Compound & Case & Theory & Remark & Result \\
\hline
amorphous SiO2 surface with an OH density of 4.1 nm⁻² & reaction O-H* + HfI4 → O-HfI3* + HI at a full inhibitor layer of acetic acid (bound by AcOH + OH* → C2H3O2* + H2O; 3.4 per nm²), in-plane cell area 1.45 nm² & HSE06-D3(BJ)//r²SCAN+rVV10 & not checked against measurements; a higher saddle may lie on the way; an unconfirmed saddle; one patch of a glass that a learned potential made; the slab has a lower form & transition-state level, with the zero of energy at the separated reactants -0.88 eV; activation barrier from the adsorbed state 0.84 eV; increase in TS energy caused by the inhibitor, relative to the uninhibited surface, each at its best site 0.06 eV \\
amorphous InGaZnO4 of low density (5.24 g/cm³) & Zn atom (bonded to 4 O at 1.89 to 2.18 Å), defect-free, quenched sample 3 & r²SCAN with semicore states & such values missed their lab check; a learned potential made the glass & ⁶⁷Zn quadrupolar coupling constant C_Q 29.2 MHz \\